Calculated properties

[ReO₃(C₃H₃O₄)(H₂O)₂] (solvent: water), distorted octahedral, singlet, ligand bound by 1 carboxyl O, protonated at carboxyl O; ligand, in any protonation state: malonate by B3LYP-D4/C-PCM with no outer waters → Re–O(carboxyl) distance 2.083 Å, Re–O(oxo) bond distance 1.715 Å, shortest Re–OH2 bond length 2.238 Å, longest Re–OH2 bond length 2.259 Å